DFT results

We ran PET-OMAD-S (machine-learned potential) on InAlGaP3 in Cm and found that its longitudinal wave speed c$_{L}$ in a polycrystal is 5.433 km/s, its transverse elastic wave velocity in the polycrystal is 2.984 km/s and its elastic Debye temperature θ$_{D}$ is 353.3 K.

We ran PBEsol on Pt$_{2}$Ni$_{5}$ in C2/m, no. 12 and found that its longitudinal wave speed c$_{L}$ in a polycrystal is 5.223 km/s, its transverse elastic wave velocity in the polycrystal is 2.678 km/s and its elastic Debye temperature θ$_{D}$ is 391.7 K.

We ran PBEsol on In$_{2}$Al$_{3}$P$_{2}$As$_{3}$ in C2, no. 5 and found that its longitudinal wave speed c$_{L}$ in a polycrystal is 5.328 km/s, its transverse elastic wave velocity in the polycrystal is 2.940 km/s and its elastic Debye temperature θ$_{D}$ is 339.7 K.

When B$_{4}$Si$_{4}$Ge$_{4}$As$_{3}$P in P2, no. 3 is calculated with PET-OMat-S (machine-learned potential), the longitudinal wave speed c$_{L}$ in a polycrystal is 6.810 km/s, the transverse elastic wave velocity in the polycrystal is 4.146 km/s and the elastic Debye temperature θ$_{D}$ is 529.4 K.

When Pd$_{5}$Ag$_{2}$Au in Cmmm, no. 65 is calculated with PBEsol, the longitudinal wave speed c$_{L}$ in a polycrystal is 4.365 km/s, the transverse elastic wave velocity in the polycrystal is 1.987 km/s and the elastic Debye temperature θ$_{D}$ is 268.6 K.

When Al$_{2}$Ga$_{4}$NP$_{3}$As$_{2}$ in Pm, no. 6 is calculated with GFN1-xTB (tight binding), the longitudinal wave speed c$_{L}$ in a polycrystal is 5.383 km/s, the transverse elastic wave velocity in the polycrystal is 2.975 km/s and the elastic Debye temperature θ$_{D}$ is 359.6 K.

We ran PBEsol on K$_{3}$NaAg$_{2}$SbBi in Pm, no. 6 and found that its longitudinal wave speed c$_{L}$ in a polycrystal is 2.686 km/s, its transverse elastic wave velocity in the polycrystal is 1.460 km/s and its elastic Debye temperature θ$_{D}$ is 152.6 K.

When NbW$_{2}$Rh$_{3}$Al$_{6}$ in Cmmm, no. 65 is calculated with PBEsol, the longitudinal wave speed c$_{L}$ in a polycrystal is 5.709 km/s, the transverse elastic wave velocity in the polycrystal is 2.924 km/s and the elastic Debye temperature θ$_{D}$ is 401.1 K.

When Mg$_{2}$ZnV$_{2}$O$_{8}$ in C2/m, no. 12 is calculated with PBEsol, the longitudinal wave speed c$_{L}$ in a polycrystal is 7.081 km/s, the transverse elastic wave velocity in the polycrystal is 3.834 km/s and the elastic Debye temperature θ$_{D}$ is 573.3 K.

When rocksalt BaTe in Fm-3m, no. 225 is calculated with r2SCAN, the longitudinal wave speed c$_{L}$ in a polycrystal is 3.308 km/s, the transverse elastic wave velocity in the polycrystal is 1.898 km/s and the elastic Debye temperature θ$_{D}$ is 177.7 K.

When CrFe$_{2}$Rh in I4/mmm, no. 139 is calculated with PBEsol (remark: doubtful), the longitudinal wave speed c$_{L}$ in a polycrystal is 5.469 km/s, the transverse elastic wave velocity in the polycrystal is 3.488 km/s and the elastic Debye temperature θ$_{D}$ is 501.2 K.

We ran PET-OMat-S (machine-learned potential) on YFeF$_{6}$ in Fm-3m, no. 225 and found that its longitudinal wave speed c$_{L}$ in a polycrystal is 6.626 km/s, its transverse elastic wave velocity in the polycrystal is 3.467 km/s and its elastic Debye temperature θ$_{D}$ is 443.0 K.